DFT results

rev-vdW-DF2 gives the band of the O-H stretch of hydrogen-bonded OH bonded to Si (the higher in wavenumber of 2 such; 2 modes per cell) at the reacting site before the step O-H* + HfCl4 → O-HfCl3* + HCl on α-quartz SiO2(0001) surface with 9.7 geminal silanols/nm² (1.4 nm² cell) (remark: such values missed their lab check in r2SCAN+rVV10) an intensity-weighted mean harmonic frequency of 3412 1/cm.
r²SCAN+rVV10 gives the band of the O-H stretch of hydrogen-bonded OH bonded to Si (one mode per cell) at the reacting site before the step O-H* + O-MoO2Cl* → (O)2MoO2* + HCl (earlier: MoO2Cl2 binds at O-H and loses Cl as HCl) on Si(100)-(2×1) with coadsorbed OH and H (one pair per dimer, all OH along one edge of the dimer row) (1.2 nm² cell) a harmonic normal-mode frequency of 3566 1/cm and a harmonic vibrational frequency upon H-to-D isotopic substitution of 2598 1/cm.